Q: What does r2SCAN+rVV10 give for cubic BaO(100) on orthorhombic Sr2Ge(001)?
A: The work of separation is 0.621 J/m², the shortest distance across is 2.50 Å and the interface dipole is -1.48 eV.

Task: estimate the r2SCAN+rVV10 result for Cmcm LaRh(010) on F-43m BN(110), fit 2 (remark: this method failed a lab check: work of separation).
Answer: work of separation 0.965 J/m²

Task: estimate the r2SCAN+rVV10 result for tetragonal WO3(001) on orthorhombic Rh2O3(100).
Answer: work of separation 1.04 J/m², shortest distance across 1.95 Å and interface dipole 1.41 eV

Q: What does r2SCAN+rVV10 give for Ibam SiSe2(010) on Cmcm Sr3Sn2O7(100), fit 2?
A: The work of separation is 0.299 J/m², the shortest distance across is 3.09 Å and the interface dipole is 0.417 eV.

Q: What does r2SCAN+rVV10 give for cubic Si(110) on CaFe2O4-type SrIn2O4(001), lattice match 3?
A: The work of separation is 1.97 J/m², the shortest distance across is 1.70 Å and the interface dipole is 1.85 eV.

Q: What does r2SCAN+rVV10 give for hexagonal Ba4Ta2O9(0001) on zinc-blende AlSb(110)?
A: The work of separation is 0.562 J/m², the shortest distance across is 1.75 Å and the interface dipole is -2.12 eV.

Task: estimate the r2SCAN+rVV10 result for fcc Ag(100) on tetragonal Pb2ZrTiO6(110) [perovskite (100)] (remark: this method failed a lab check: work of separation).
Answer: work of separation 1.06 J/m²

Task: estimate the r2SCAN+rVV10 result for cubic LuMg(100) on cubic BaO(100) (remark: this method failed a lab check: work of separation).
Answer: work of separation 1.36 J/m²